compound & space group & system & method & remark & result \\
\hline
Sc4SeS2 & R-3m & neutral S vacancy, 28-atom cell & v2-sregTM & - & density of states N(E) averaged over approximately E$_F$ ± 0.4 eV 0.683 states/eV per atom \\
inverse Heusler Mn$_2$FeGa (110) surface & F$\bar{4}$3m, cubic & 6.0 Å thick layer & HISS & - & theoretical E$_{gap}$ 0.00 eV \\
baddeleyite-type TiO$_2$ & - & substitutional Te on the Ti site, 1 out of 16 & HSE06 & doubtful: two programs disagree under PBEsol & substitutional energy 8.18 eV \\
Rh$_2$Pt (100) surface & I4/mmm, tetragonal & 6.8 Å thick layer & r2SCAN+SOC & - & work function Φ 4.75 eV \\